First-principles data

AlAs in F-43m, inclusion of four hexagonally stacked layers on (111), both faces together by DFT (r2SCAN) => dilatation normal to the fault plane 0.048 Å, electron potential-energy step across the fault, towards the cation face 0.098 eV
cubic Rh in No. 225, intrinsic stacking fault on (111), compressed by 3% perpendicular to the plane, with the work term for that constant stress included by DFT (r2SCAN) (remark: rough) => dilatation normal to the fault plane -0.01 Å